Calculated properties

According to ωB97M-V//ωB97X-D3(BJ), the gas-phase dissociative electron attachment e⁻ + RhCp(CO) → Rh(CO) + Cp⁻ (remark: not checked against measurements; unsure, as CCSD(T) disagrees; a ground state's spin is unsure) has a thermochemical threshold energy at 0 K of 1.06 eV.
At the ωB97M-V//ωB97X-D3(BJ) level, the gas-phase electron-impact dissociative ionization e + SeO2Br → SeO2⁺ + Br + 2e (remark: not checked against measurements) shows a thermochemical threshold energy at 0 K of 11.65 eV.
At the r2SCAN-D4//ωB97X-D3(BJ) level, gas-phase negative ion formation via e⁻ + RuCl2(CO) → RuCl(CO)⁻ + Cl (remark: not checked against measurements) shows a thermochemical threshold energy at 0 K of 1.07 eV.
At the CCSD(T)//ωB97X-D3(BJ) level, the gas-phase dissociative electron attachment e⁻ + SiOI2 → SiOI⁻ + I (remark: not checked against measurements) shows a thermochemical threshold energy at 0 K of -0.72 eV.
At the r2SCAN-D4//ωB97X-D3(BJ) level, the gas-phase dissociative ionization e⁻ + SiMe3(iPr) → SiMe3⁺ + iPr + 2 e⁻ (remark: not checked against measurements) shows a thermochemical threshold energy at 0 K of 9.52 eV.
At the PBE0-D3(BJ)//ωB97X-D3(BJ) level, the gas-phase dissociative electron attachment e⁻ + MoCpH → MoCp⁻ + H (remark: not checked against measurements; a ground state's spin is unsure) shows a thermochemical threshold energy at 0 K of 2.03 eV.
At the PBE0-D3(BJ)//ωB97X-D3(BJ) level, the gas-phase ion-pair formation e⁻ + Si(GeH3)(OMe)3 → Si(OMe)3⁺ + GeH3⁻ + e⁻ (remark: not checked against measurements) shows a thermochemical threshold energy at 0 K of 7.81 eV.
According to CCSD(T)//ωB97X-D3(BJ), the LuH + H⁻ channel of DEA to gaseous LuH2 (remark: not checked against measurements) has a thermochemical threshold energy at 0 K of 1.44 eV.
At the CCSD(T)//ωB97X-D3(BJ) level, the InF + H⁻ channel of DEA to gaseous InHF (remark: not checked against measurements) shows a thermochemical threshold energy at 0 K of -0.09 eV.
According to B2GP-PLYP-D3(BJ)//ωB97X-D3(BJ), the gas-phase dissociative ionization e⁻ + HfH(NMe2)2 → Hf(NMe2)2 + H⁺ + 2 e⁻ (remark: not checked against measurements) has a thermochemical threshold energy at 0 K of 16.48 eV.
At the B2GP-PLYP-D3(BJ)//ωB97X-D3(BJ) level, the gas-phase dissociative ionization e⁻ + RuI2(CO)2 → RuI(CO)2 + I⁺ + 2 e⁻ (remark: not checked against measurements; includes a large, rough spin-orbit shift) shows a thermochemical threshold energy at 0 K of 12.53 eV.
At the r2SCAN-D4//ωB97X-D3(BJ) level, the electron-induced heterolytic cleavage CoCl2(OH2) → CoCl(OH2)⁺ + Cl⁻ in the gas phase (remark: not checked against measurements) shows a thermochemical threshold energy at 0 K of 7.81 eV.